DFT results

| crystal | system | method | remark | E_TS relative to the separated reactants [eV] | activation energy E_a referenced to the adsorbed state [eV] | energy of the adsorbed products relative to the separated reactants [eV] | E(separated products) − E(separated reactants) [eV] |
|---|---|---|---|---|---|---|---|
| amorphous SiO2 with 4.1 OH per nm² | reaction O-[C4H12NSi]* + Hf(NEtMe)4 → O-Hf(NEtMe)3* + [C4H12NSi]NEtMe (Hf(NEtMe)4 = tetrakis(ethylmethylamido)hafnium) at a full inhibitor layer of bis(dimethylamino)dimethylsilane (bound by SiMe2(NMe2)2 + H* → SiC4H12N* + C2H7N; 2.1 per nm²), less one molecule per cell,, 1.45 nm² cell | optB88-vdW//r²SCAN+rVV10 | not checked against measurements; one patch of a glass that a learned potential made; the reference layer relaxed to a lower form; the slab has a lower form | 0.73 | 2.02 | -0.98 | -0.10 |